activated complex in the gas-phase protolytic reaction between Hf(CH₃O)₃(NH₂) and NH₃ that yields Hf(CH₃O)₂(NH₂)₂ and CH₃OH, on the singlet potential energy surface
functional: ωB97X-D3(BJ)
magnitude of the imaginary frequency: 844 cm-1
total Hirshfeld charge on the first reactant's atoms: -0.01 e

TS for the homogeneous vapor-phase exchange of ligands that converts Sn(C₂H₅)₂(CH₃)₂ and Zn(C₂H₅)₂ into Sn(C₂H₅)₃(CH₃) and Zn(C₂H₅)(CH₃), on the singlet potential energy surface
functional: ωB97X-D3(BJ)
magnitude of the imaginary frequency: 171 cm-1
Sn-Zn distance (additional bond between the two reactants): 2.66 Å
Sn-Zn Mayer bond order (additional bond between the two reactants): 0.23
total Hirshfeld charge on the first reactant's atoms: 0.02 e

transition state of the gas-phase protolysis Co(EtCp)2 + HI → Co(EtCp)I + EtCpH, doublet path, step 1 of 2; EtCpH: 1-ethylcyclopentadiene
functional: ωB97X-D3(BJ)
magnitude of the imaginary frequency: 1079 cm-1
total Hirshfeld charge on the first reactant's atoms: 0.33 e
net spin population on the first reactant's atoms: 0.93

transition state of the gas-phase oxidative addition Cu(acac) + CH3CH2I → Cu(C2H5)(acac)I, singlet path; acac: acetylacetonate
functional: ωB97X-D3(BJ)
magnitude of the imaginary frequency: 196 cm-1
total Hirshfeld charge on the first reactant's atoms: -0.03 e

activated complex in the gas-phase protolytic reaction between SiF(OCH₃)₃ and CH₃OH that yields Si(OCH₃)₄ and HF, on the singlet potential energy surface
functional: ωB97X-D3(BJ)
magnitude of the imaginary frequency: 464 cm-1
total Hirshfeld charge on the first reactant's atoms: -0.21 e

SiF₃-NHSiH₃ cluster model of silicon nitride at the second transition state of H₂SO₄-mediated Si–N bond hydrolysis in water, 3 further explicit waters, etchant at 1 mol/L, its parts already together, associative path; at this point: H transfer
functional: B3LYP-D4/C-PCM
magnitude of the imaginary frequency: 688 cm-1

the transition state of the gas-phase protolysis MoCp2Cl2 + N2H4 → Mo(NH2NH)Cp2Cl + HCl, singlet path, step 1 of 2
functional: ωB97X-D3(BJ)
magnitude of the imaginary frequency: 192 cm-1
total Hirshfeld charge on the first reactant's atoms: -0.01 e

gas-phase protolysis TS, SiH₃N(CH₃)₂ + H₂O₂ ⟶ SiH₂(N(CH₃)₂)(OOH) + H₂, on the singlet potential energy surface
functional: ωB97X-D3(BJ)
magnitude of the imaginary frequency: 1194 cm-1
Si-H distance (additional bond between the two reactants): 1.84 Å
Si-H Mayer bond order (additional bond between the two reactants): 0.20
total Hirshfeld charge on the first reactant's atoms: 0.08 e

transition state for the gas-phase abstraction reaction Ga(C₂H₅)₃ + O → Ga(C₂H₄)(C₂H₅)₂ + OH, on the S = 1 surface
functional: ωB97X-D3(BJ)
magnitude of the imaginary frequency: 1614 cm-1
Ga-O distance (additional bond between the two reactants): 1.84 Å
Ga-O Mayer bond order (additional bond between the two reactants): 1.03
total Hirshfeld charge on the first reactant's atoms: 0.37 e
net spin population on the first reactant's atoms: 1.39

transition state of the gas-phase protolysis Pt(CH3)3Cp + HBr → Pt(CH3)2CpBr + CH4, spin multiplicity 1, reaction step 2/2
functional: ωB97X-D3(BJ)
magnitude of the imaginary frequency: 48 cm-1
Pt-H distance (additional bond between the two reactants): 1.92 Å
Pt-H Mayer bond order (additional bond between the two reactants): 0.19
total Hirshfeld charge on the first reactant's atoms: 0.62 e

the transition state of the gas-phase protolysis Mo(CH3O)F5 + CH3OH → Mo(CH3O)2F4 + HF, singlet path
functional: ωB97X-D3(BJ)
magnitude of the imaginary frequency: 280 cm-1
total Hirshfeld charge on the first reactant's atoms: -0.02 e

the transition state of the gas-phase protolysis ZrF3I + HI → ZrF2I2 + HF, singlet path
functional: ωB97X-D3(BJ)
magnitude of the imaginary frequency: 666 cm-1
total Hirshfeld charge on the first reactant's atoms: -0.09 e